Computed values

| Crystal | Symmetry | Theory | Result |
|---|---|---|---|
| Pb2SeS | P4/mmm, tetragonal | MACE-MPA-0 (machine-learned potential) | average volume per atom 28.8 Å³/atom |
| LaMo2Si2C | P4/mmm, tetragonal | DFT (r2SCAN) | ρ_calc 6.734 g/cm³; ⟨dNN⟩ 2.336 angstrom; a 4.238 angstrom; length of lattice vector c 5.478 angstrom; mean bond length between the Mo site and its 2 nearest neighbours 2.119 angstrom |
| LaPtSn2Si | I4mm, tetragonal | AM05 | density of states within about 0.2 eV of the Fermi energy 0.305 states/eV per atom |
| Ru2RhNi2Pt5 | R-3m, rhombohedral | SevenNet-l3i5 (machine-learned potential) | average volume per atom 14.5 Å³/atom |